Calculations on an In atom (bonded to 5 O; 3.99 Å from the defect) at interstitial H (charge -1; as H on metal; nearest metals Zn at 1.6 Å, Zn at 2.2 Å, Zn at 2.7 Å, In at 2.8 Å and Zn at 3.0 Å) in amorphous In-Zn-O with In:Zn = 2:1 with r2SCAN meta-GGA (remark: such values missed their lab check, which had only other elements; a learned potential made the glass; usually not the lowest form at this charge; includes a lasting rearrangement of the glass) yield a ¹¹⁵In quadrupolar coupling constant C_Q of -85 MHz and an EFG tensor asymmetry of 0.52.